Computed values

[HISS] KMoPO5Cl (P4/nmm), Si dopant on a P site (Si_{P}), 1-in-4 replacement: calculated energy separation between the highest filled and lowest empty states = 0.128 eV, total spin magnetic moment of the cell = 3 μ_B
[r2SCAN] Sr2Ni4MgZn5 (Cmmm): mean Mg–neighbor distance (8 nearest neighbors) = 2.694 angstrom
[optB88-vdW] Y2Zn4GaAl3 (P-4m2), neutral Ga-on-Al antisite (Ga_{Al}) (4-fold site), 30-atom cell, μ_i = μ_i(pure element) (remark: doubtful: it includes the strain energy of another functional's geometry): E_form = 0.09 eV
[r2SCAN] Ag3Al (001) (C2/c), thickness t = 9.4 Å: work function φ = 4.56 eV
[r²SCAN+rVV10] NaIn2BiI6 (R3), neutral I vacancy (site 1 of 2), 30-atom cell, from the pure elements (remark: doubtful: it includes the strain energy of another functional's geometry): E_form = 2.35 eV
[PBEsol] Sc3Cu2Ga9 (C2/m), Y dopant on a Sc site (Y_{Sc}) (next to 2 Cu and 10 Ga), 1-in-6 replacement: substitution energy = -0.30 eV
[HSE06] MnPt3Cu (001) (Cmcm), thickness t = 3.9 Å (remark: not the ground state): calculated band-gap energy = 0.00 eV
[r2SCAN] PuOI (P4/nmm) (remark: doubtful): mean density of states in a window of roughly ±0.4 eV centred on E_F = 0.917 states/eV per atom, spin polarisation of the electronic states near the Fermi level = 100 %